Calculated properties

Formula, Space group, Theory, Result
TiVCo, Cmcm, r2SCAN, principal EFG component Vzz at the Ti site -0.94 ×10²¹ V/m²; ηQ(Ti) 0.15; magnitude of the Ti quadrupole coupling constant 5.60 MHz; highest ν_NQR(Ti) 1.20 MHz; principal EFG component Vzz at the V site -1.69 ×10²¹ V/m²; ηQ(V) 0.66
AlScMgS4, #74, r2SCAN, electron occupation of the 3d subshell per scandium atom 1.6; electron occupation of the 3p subshell per aluminum atom 1.5; electron occupation of the 3p subshell per sulfur atom 5.0; normalized first moment of the occupied S 3p projected density of states about the VBM -2.11 eV
VLaSe3, #62, r2SCAN, calculated minimum vertical gap between the valence and conduction bands 0.29 eV
U3TlO9, #65, r2SCAN+U, me* 24.00 mₑ
SrYB2O6, #148, r2SCAN, density of electronic states at εF 0.56 per eV per atom
CaSiAs2, #122, r2SCAN, me* 0.53 mₑ
NaK2SbF6, #14, r2SCAN, E(VB) − E(VB−1) 0.00 eV
TiPt2S6, #12, r2SCAN+rVV10, average Bader charge of Pt 0.52 e; average Bader charge of Ti 1.89 e; average Bader charge of S -0.49 e
La12InSn3, P4/mmm, r2SCAN, "normalized volume derivative of the magnetic moment, (V/M)(dM/dV) 8.08; incompressibility K 41.3 GPa"
YCaAsSe, #160, r2SCAN+rVV10, nearest-neighbour bond length d(Y–As) 2.84 Å; nearest-neighbour bond length d(Ca–As) 2.95 Å; nearest-neighbour bond length d(Y–Se) 2.97 Å
C7H8N2O2, #2, r2SCAN+rVV10 shifted to the HSE06 gap, long-wavelength refractive index 1.84; high-frequency dielectric constant 3.37; index of refraction at 589 nm 1.94; zero-frequency electronic birefringence Δn(0) 0.737; refractive-index anisotropy at 589 nm 0.942; photon energy hν at the 1 per micron onset of direct absorption 3.70 eV
FeMgBr4, #12, r2SCAN+U+rVV10, electron occupation of the 3d subshell per iron atom 6.2; normalized first moment of the occupied Fe 3d projected density of states about the VBM -3.52 eV; electron occupation of the 4p subshell per bromine atom 5.6; normalized first moment of the occupied Br 4p projected density of states about the VBM -2.11 eV